Simulation summary

DFT (PBE) run on ScTaO4 (scandium tantalum oxide) in P-4m2 finished: calculated smallest direct gap = 2.975 eV
DFT (PBEsol) run on CdMgTe2 in P3m1 finished: calculated smallest direct gap = 1.268 eV
DFT (PBE) run on CdB2HfO6 in R-3, +2.4% biaxial strain in the (0001) plane, other dimensions held finished: calculated smallest direct gap = 4.051 eV
hybrid DFT (HSE06) run on ordered Cd0.5Hg0.5Se in P3m1 finished: calculated smallest direct gap = 0.584 eV
GW (G₀W₀@PBE) run on Na2LiF3 (sodium lithium fluoride) in P-3m1, +2% biaxial strain in the (0001) plane, other dimensions held finished: calculated smallest direct gap = 10.55 eV
hybrid DFT (HSE06) run on Pb2HfTiO6 (lead hafnium titanium oxide) in Fm-3m finished: calculated smallest direct gap = 3.965 eV
DFT (PBE) run on Li2BiNbO6 (lithium bismuth niobium oxide) in R3, -1.5% biaxial strain in the (0001) plane finished: calculated smallest direct gap = 1.720 eV
HSE06@PBE run on Hf3Si3N8 in R3 finished: calculated smallest direct gap = 4.084 eV
hybrid DFT (HSE06) run on Ti2PbSnO6 (titanium lead tin oxide) in R-3 finished: calculated smallest direct gap = 3.101 eV
DFT (PBE) run on ordered CdS0.75Se0.25 in P-43m finished: calculated smallest direct gap = 0.865 eV
DFT (PBEsol) run on ordered Hf0.5Zr0.5O2 in Pc, -1.5% biaxial strain in the (001) plane, other dimensions held finished: calculated smallest direct gap = 4.178 eV
DFT (r2SCAN) run on CsLiZnF4 (cesium lithium zinc fluoride) in P4/mmm, at 6 GPa finished: calculated smallest direct gap = 6.215 eV